crystal & symmetry & case & theory & remark & result \\
\hline
F_O in amorphous In-Ga oxide (In:Ga = 1:1) & - & E_F at the CBM, chemical potentials referenced to ½F2 and ½O2 & r²SCAN & a learned potential made the glass; not checked against measurements; some sites trap no further electrons & site-to-site variation (standard deviation) of ΔH_f for the defect with charge +1 0.26 eV \\
single P atom adsorbed on clean TiN(100) & - & - & transition-state theory on RPBE with r2SCAN+rVV10's prefactor & the same calculation in r2SCAN+rVV10 missed its lab check on barriers; the program warned about an electronic state & single-path hopping rate in the most favorable direction at 25 °C 3.9e-08 s⁻¹; single-path hopping rate in the most favorable direction at 100 °C 0.00043 s⁻¹; single-path hopping rate in the most favorable direction at 250 °C 17 s⁻¹; single-path hopping rate in the most favorable direction at 400 °C 6300 s⁻¹ \\
the gas-phase dissociation InMe2(SiH3) → InMe2 + SiH3 & - & - & r2SCAN-D4//ωB97X-D3(BJ) & not checked against measurements & bond dissociation energy (BDE) at 0 K 2.46 eV \\
gas-phase dissociative electron attachment e⁻ + Sn(OH)(Me-amd) → Sn(Me-amd)⁻ (rearranged) + OH & - & Me-amd: N,N'-dimethylacetamidinato & PBE0-D3(BJ)//ωB97X-D3(BJ) & not checked against measurements; a ground state's spin is unsure & thermodynamic threshold (T = 0 K) 3.66 eV \\
Ti on Ga's site with added H near the interface of amorphous Al2O3 on amorphous InGa3Zn2O8 & - & 2.2 Å into the amorphous InGa3Zn2O8 from interface 1 & HISS & one site in one model; the glass itself may hold the carrier; the same calculation in HSE06 missed its lab check & defect level (+2/+1) above E_V of a-InGa3Zn2O8 3.24 eV \\
gas-phase dissociation Si(CH2tBu)Cl3 → SiCl3 + CH2tBu & - & - & ωB97M-V//ωB97X-D3(BJ) & not checked against measurements & bond dissociation energy (BDE) at 0 K 3.94 eV \\
amorphous indium gallium zinc oxide with an atomic ratio of In:Ga:Zn = 1:3:6 & - & Zn atom (bonded to 4 O; 2.75 Å from the defect) at an O vacancy holding two H (charge +2; as one H on metal and a hydroxyl; the missing O was bonded to 1 Ga and 3 Zn; nearest metals Ga at 1.8 Å, Zn at 2.1 Å, Zn at 2.3 Å, Zn at 2.8 Å and Zn at 3.3 Å) & HSE06 on r2SCAN geometries & such values missed their lab check; a learned potential made the glass; the structure isn't a minimum in HSE06 & ⁶⁷Zn NMR quadrupolar coupling parameter C_Q 19.8 MHz \\
an isolated pair of neutral He and Co atoms & - & lowest electronic state found, relative to the separate atoms & scalar-relativistic CCSD(T) & not checked against measurements & two-body interaction energy at 0.05 Å separation 10723.2 eV; two-body interaction energy at 0.07 Å separation 6760.4 eV; two-body interaction energy at 0.1 Å separation 3985.1 eV; two-body interaction energy at 0.125 Å separation 2802.3 eV; two-body interaction energy at 0.15 Å separation 2068.0 eV; two-body interaction energy at 0.2 Å separation 1218.6 eV \\
wurtzite ZnO & P63mc & interstitial Ag, in the lowest form on its migration path & HSE & a rival form or path lies close; not checked against measurements & relaxation volume (charge state +1, electron reservoir at the VBM) 19.1 Å³; V_rel (q = +1, E_F = CBM) 21.7 Å³ \\
TiO2 in the rutile structure with Ti partially replaced by La and Ta (1 and 1, respectively, in 8 formula units) & - & lowest-energy configuration found, zero stress, space group P1 & HSE06 on r2SCAN+rVV10 geometries & not checked against measurements; the rutile cell is partly reconstructed & theoretical band gap E_g 4.13 eV \\
GaInO4Zn & R3m & Mg at the In position (MgIn), ordered host, 1×10²⁰ defects per cm³ in charge state +1, excluding free-carrier scattering & PBEsol (partly with r2SCAN force constants) + T-matrix and Boltzmann transport & the same calculation in r2SCAN missed its lab check on dopants that give free carriers; the defect's scattering is probably a little low; the real, disordered material conducts heat much less well & average rate of phonon scattering by defects at 0.5 THz from bond-stiffness changes alone 0.097 ns⁻¹; average rate of phonon scattering by defects at 1 THz from bond-stiffness changes alone 1.6 ns⁻¹; average rate of phonon scattering by defects at 1.5 THz from bond-stiffness changes alone 11 ns⁻¹; average rate of phonon scattering by defects at 2 THz from bond-stiffness changes alone 34 ns⁻¹; average rate of phonon scattering by defects at 3 THz from bond-stiffness changes alone 63 ns⁻¹; average rate of phonon scattering by defects at 4 THz from bond-stiffness changes alone 81 ns⁻¹ \\
BBe4 & P4/nmm & after r2SCAN structural relaxation & HSE06 + Boltzmann transport with a constant mean free path & the same calculation in r2SCAN missed its lab check; so anisotropic that a polycrystal's value can lie far from the mean & ordinary Hall effect (OHE) coefficient in a weak a-axis magnetic field at 295 K (negative for electrons) 1.30 ×10⁻¹⁰ m³/C; 295 K low-field ordinary Hall coefficient (B along c, electrons negative, holes positive) -0.563 ×10⁻¹⁰ m³/C; directional mean of the ordinary Hall coefficient for ω_cτ ≪ 1 at 295 K (R_H < 0 for electrons) 0.679 ×10⁻¹⁰ m³/C \\
β-N4Si3 & - & P at the N position (PN), N site in a shell of 3 Si, mean radius 1.73 Å, charge states +1 and 0 with net moments of 1 μB and 0 μB respectively, the 0 state being metastable & HSE & one charge is never the lowest (negative U) & generalized coordinate change ΔQ, charge states +1/0 1.07 amu^½ Å; maximum ionic displacement between the +1 and 0 charge states 0.15 angstrom \\
beta-Ga2O3 & C2/m & Hg on Ga's site, in its lowest form at each charge & HSE & not checked against measurements & P_min (q = -1, E_F at VBM), lowest principal value of the elastic dipole tensor P_ij (P > 0 for expansion) 13.8 eV; middle eigenvalue of the elastic dipole tensor, charge state -1, E_F at the valence band maximum (positive for lattice expansion) 14.9 eV; maximum eigenvalue of the elastic dipole tensor P_ij for q = -1 and E_F = E_VBM (positive = expansive) 18.6 eV \\
isolated neutral Nb–Sn diatomic system & - & state: lowest found, energy reference: free atoms & scalar-relativistic r2SCAN & not checked against measurements & two-body interaction energy at 1.4 Å separation 46.86 eV; two-body interaction energy at 1.5 Å separation 30.87 eV; two-body interaction energy at 1.6 Å separation 20.12 eV; two-body interaction energy at 1.8 Å separation 7.862 eV; two-body interaction energy at 2 Å separation 1.811 eV; two-body interaction energy at 2.2 Å separation -0.747 eV \\
a free-standing (001) film of 6 cation layers cut from polar orthorhombic (Pca21) HfO2 & - & polar axis c, 1×2 cell, with 2 × (OH⁻ added on the positive face and H⁺ added on the negative face), doped with 1 Si for Hf per 52 Å² cell, dopants in the outermost cation layer at the polarization's negative face & LDA on r2SCAN+rVV10 geometries & not checked against measurements; includes a lasting rearrangement of the host; sensitive to the arrangement of H & ΔE_vac(doped) − ΔE_vac(undoped) with ΔE_vac taken as positive minus negative polar face -1.44 eV \\
c-Si & - & B in an interstitial position (B_i), N_defect = 1e20 cm^-3, charge state +1, free-carrier scattering omitted & HSE06 (partly with r2SCAN force constants) + T-matrix and Boltzmann transport & the same calculation in r2SCAN missed its lab check on dopants that give free carriers; from a small supercell, whose images affect the defect strongly & κ_L at 200 K 202 W/m-K; κ_L at 400 K 87.9 W/m-K; κ_L at 600 K 57.8 W/m-K \\
near-interface V_O at the 4H-SiC(11-20)/SiO2 interface & - & within a-SiO2, 4.7 Å beyond interface 2, first shell of 2 Si & TASK & one site in one model; one charge is only metastable; the same calculation in HSE06 missed its lab check & E_t − E_v (+1/0), 4H-SiC -0.54 eV \\
the reaction C2H5* → C2H4* + H* on Ni/Si-terminated NiSi(010) (axes b < a < c) & - & - & rev-vdW-DF2 & not checked against measurements & reaction energy at infinite separation of the adsorbed species -0.43 eV \\
α-Ge & - & substitutional Ti dopant (TiGe), charge state q = 0 & HSE06 (partly with r2SCAN force constants) + T-matrix and Boltzmann transport & the same calculation in r2SCAN missed its lab check; from a small supercell, whose images affect the defect strongly & κ_L at 300 K with 1 × 10¹⁷ defects/cm³ 66.4 W/m-K; lattice component of the thermal conductivity at 300 K with 1 × 10¹⁸ defects per cm³ 65.3 W/m-K; lattice thermal conductivity at 300 K for a defect concentration of 1 × 10¹⁹ cm⁻³ 57.7 W/m-K; lattice heat conductivity for 1 × 10²⁰ defects per cubic centimetre at 300 K 36.7 W/m-K; lattice thermal conductivity at 300 K for a defect concentration of 1 × 10²¹ cm⁻³ 14.7 W/m-K \\
bare Cu(111) vs. a-SiO2 (4.1 OH/nm²) & - & initial uptake of MoCl5 after the inhibitor butylphosphonic acid (100 Pa; a layer with a one-molecule gap in each cell wherever it stays), at 10 Pa precursor & transition-state theory on rev-vdW-DF2//r2SCAN+rVV10 (no better than guessing on published processes) & this method missed its lab check on sticking probabilities; first steps on ideal surfaces, not a film's selectivity; one patch of a glass that a learned potential made; the slab has a lower form; this approach missed its lab check on selectivity; uptake on Cu(111) is rough & decadic logarithm of the uptake rate ratio r(Cu(111))/r(SiO2) at 550 °C 0.1 \\
splitting of Al(CH3)F* into AlF* + CH3* on the mixed aluminum/cobalt-terminated CoAl(110) surface & - & - & r2SCAN+rVV10//rev-vdW-DF2 & this method puts whole depositions too far uphill; the slab's lower magnetic state isn't used & reaction energy at infinite separation of the adsorbed species -0.50 eV \\
gaseous CHBr3 & - & name: tribromomethane & binary-encounter-Bethe (BEB) theory on Hartree-Fock orbitals with an ωB97M-V threshold & not checked against measurements & total EI cross section (12 eV) 0.441 Å²; total EI cross section (15 eV) 2.53 Å²; total EI cross section (20 eV) 5.94 Å²; total EI cross section (30 eV) 10.2 Å²; total EI cross section (50 eV) 13.2 Å²; total EI cross section (70 eV) 13.6 Å² \\
TiC & Fm-3m & Ag migration by the vacancy mechanism, on C's site, paired with a vacancy of C, rich limits set by the pure elements or spontaneous vacancies, ignoring other compounds & r²SCAN & this method missed its lab check; diffusion in real samples may be far faster & Ti-rich activation energy for diffusion via equilibrium vacancies 3.00 eV; C-rich activation energy for diffusion via equilibrium vacancies 3.80 eV \\
monoclinic (P21/c) Hf0.5Zr0.5O2 with Gd on 12.5% and Si on 6.25% of cation sites and compensating vacancies on 3.12% of O sites & - & relaxed lattice parameters and positions (zero stress), one Hf13Zr13Gd4Si2O62 SQS, no configurational averaging & r2SCAN+rVV10 & - & effective coordination number of Si 4.3; mean bond length around Si 1.698 angstrom; effective coordination number of O 3.0; mean bond length around O 2.078 angstrom \\
the aqueous cleavage of the Si-O bond of Si(OH)3-OAl(OH)3⁻ (a cluster model of a silicate of Al) by acid hydrolysis with H3O⁺ & - & 3 further explicit waters, etchant at 1 mol/L, associative path & r2SCAN-D4/SMD//B3LYP-D4 & this method missed its lab check; the change with temperature is unreliable; the metal has fewer neighbors than in many solids, so may react far more easily than its film; the metal may hold too few waters; forms with a further bridge, which can be much lower, were left out & common logarithm of the transition-state theory (TST) rate per bond per second in 1 molar etchant at 80 °C 0.9; common logarithm of the transition-state theory (TST) rate per bond per second in 1 molar etchant at 160 °C 2.9 \\
the gas-phase dissociation CoO(OH)2 → CoO(OH) + OH & - & - & B2GP-PLYP-D3(BJ)//ωB97X-D3(BJ) & not checked against measurements; the double hybrid and the other functionals disagree & bond dissociation energy (BDE) at 0 K 1.33 eV \\
decomposition of surface-bound SiF(CH3)3 to surface-bound Si(CH3)3 and fluorine adatom on W(110) & - & - & harmonic transition-state theory on optB88-vdW//rev-vdW-DF2 & the same calculation in rev-vdW-DF2 missed its lab check on barriers & log10(k_1/s⁻¹), forward step, T = 200 °C 3.7; log10(k_1/s⁻¹), forward step, T = 300 °C 5.1; log10(k_1/s⁻¹), forward step, T = 400 °C 6.0; log10 of the reverse rate constant in s⁻¹ at 300 °C, per site at unit coverages 3.7; log10 of the reactive sticking coefficient at 300 °C -5.7 \\
orthorhombic HfO2 (space group Pbca, antipolar) & - & on a (101) polar-phase template at -2% epitaxial strain, each phase in its own minimum-energy orientation & r2SCAN+rVV10 & not checked against measurements & theoretical band gap E_g 4.90 eV \\
reaction of AlH(CH3)2 with CH3OH to form Al(CH3O)(CH3)2 and H2 in the gas phase & - & - & transition-state theory with Eckart tunneling on ωB97M-V//ωB97X-D3(BJ) & this method missed its lab check on rates; overstated, as the saddle lies below the reactants & log10(k_∞/cm³ molecule⁻¹ s⁻¹) at 100 °C -10.2; log10(k_∞/cm³ molecule⁻¹ s⁻¹) at 200 °C -10.9; log10(k_∞/cm³ molecule⁻¹ s⁻¹) at 300 °C -11.4; log10(k_∞/cm³ molecule⁻¹ s⁻¹) at 400 °C -11.8 \\
Ta(CH3CH(CH2)CH3)F4 adsorbed on a (110)-oriented, aluminum-terminated Al3Ta substrate & - & - & r2SCAN+rVV10//rev-vdW-DF2 & the same calculation in rev-vdW-DF2 missed its lab check & reaction energy to form it from solid tantalum and gaseous CH4, HF and H2 -4.08 eV \\
amorphous indium gallium zinc oxide with an atomic ratio of In:Ga:Zn = 10:1:1 & - & O atom (of a hydroxyl; neighbours In at 2.23 Å (which has 6 O), In at 2.35 Å (6 O), In at 2.41 Å (6 O); H at 0.971 Å; 0.97 Å from the defect) at interstitial H (charge +1; as a hydroxyl; nearest metals In at 2.5 Å, In at 2.6 Å, In at 2.6 Å, In at 2.9 Å and In at 3.1 Å), 1 eV broadening applied, energy calibrant: measured ZnO peak & r2SCAN with half a core hole & such values missed their lab check; a learned potential made the glass & O K-edge XANES onset energy at σ = 0.25 Mb 533.35 eV; E_centroid (O K-edge XAS, 528–548 eV) 539.56 eV; energy of the 1st of 2 peaks in the oxygen K-edge X-ray absorption spectrum 536.3 eV; photon energy of O K-edge absorption peak 2 of 2 538.8 eV \\